| compound | space group | case | theory | heat of solution of Tc on Sc's site [eV] | heat of solution of Tc on Sc's site at saturation [eV] | change of volume by one atom of Tc on Sc's site [Å³] | binding energy of Tc on Sc's site with a vacancy [eV] |
|---|---|---|---|---|---|---|---|
| Sc2C | P-3m1 | dilute Tc solute | r2SCAN | 0.98 | 1.34 | -10.4 | -0.22 |